Computed values

With PBE+U, we obtain for Rb2PdNi3O6 (C2/m) a lattice constant a of 10.52 Å, a lattice constant b of 6.110 Å, a lattice constant c of 7.335 Å and a β of the conventional cell of 118.3 °. Calculations on Ni4YLuSi4 (C2/m) (ε_biax = -0.75% in the (001) plane) with DFT (PBEsol) yield a lattice constant a of 10.10 Å, a lattice constant b of 3.876 Å, a lattice constant c of 7.839 Å, a density of 7.145 g/cm³, a mean distance to the nearest neighbour of 2.404 Å and a shortest distance from Si to its first shell of neighbours of 2.255 Å. With DFT (r2SCAN), we obtain for NbSiC2 (P63mc) (at 12 GPa) a density of states at the Fermi level of 0.375 states/eV per atom. With DFT (PBEsol), we obtain for NiTi2ZrSi4 (Pm) (+1.5% shear deformation between [100] and [010]) a density of states within about 0.2 eV of the Fermi level of 0.575 states/eV per atom. Calculations on a nanosheet of GeSb2Se2Te2 with rev-vdW-DF2 yield a formation energy of -0.1 eV/atom. Calculations on PtZrSi2 (Pmn21) (ε_biax = -1.2% in the (001) plane) with DFT (PBEsol) yield a computed band gap of 0.0 eV. Calculations on PdFe (Pm-3m) (on the lattice of CoFe) with DFT (PBEsol) yield a density of states within about 0.2 eV of the Fermi level of 1.310 states/eV per atom, a mean Fermi velocity of 3.014 10⁵ m/s, a spin polarisation near the Fermi level of -83.42 % and a largest spin moment on one atom of 2.797 μB. In the lab, unstrained PdFe (CuAuI type, P4/mmm) shows an ordered moment of 2.85 μB (for Fe). With DFT (r2SCAN), we obtain for TiHfSi2O8 (P2) a lattice constant a of 5.207 Å, a lattice constant b of 5.249 Å, a lattice constant c of 5.228 Å, a density of 5.433 g/cm³, a mean distance to the nearest neighbour of 1.808 Å and a β of the conventional cell of 118.6 °. With DFT-LDA, we obtain for MoNbN2 (P-3m1) (uniaxially strained by -2% along [0001]) a volume of 10 Å³/atom. Calculations on GaInN2 (Cm) (uniaxially strained by +1.5% along [001]) with DFT (PBEsol) yield a longest distance from N to its first shell of neighbours of 2.186 Å and a mean transverse strain of -0.349 %. With mBJ, we obtain for Sn2LaNaO6 (I-42m) a mean electron effective mass of 0.38 m_e. Calculations on BaSrZr2O6 (R3m) with DFT (PBEsol) yield a formation energy of -3.4 eV/atom. Calculations on GeSi5 (P3m1) (+0.75% biaxial strain in the (0001) plane) with optB88-vdW yield a computed band gap of 0.7 eV. With DFT (r2SCAN), we obtain for AlGaIn2O6 (Cm) a lattice constant a of 12.14 Å, a lattice constant b of 3.123 Å, a lattice constant c of 6.406 Å, a density of 6.017 g/cm³, a mean distance to the nearest neighbour of 1.936 Å and a β of the conventional cell of 106.3 °. Calculations on Zr2SnCaO6 (P4/mmm) with MACE-MPA-0 (machine-learned potential) yield a formation energy of -2.8 eV/atom. Calculations on Al2GaScN4 (Cm) with DFT (PBEsol) yield a static dielectric constant of 11.